| formula | symmetry | system | theory | surface formation energy [J m⁻²] |
|---|---|---|---|---|
| (001)-oriented Sc4HfN5 surface | #139 | - | DFT (r2SCAN) | 1.48 |
| (101)-oriented CaNiIn3 surface | #62 | spin-paired calculation | DFT (r2SCAN) | 0.85 |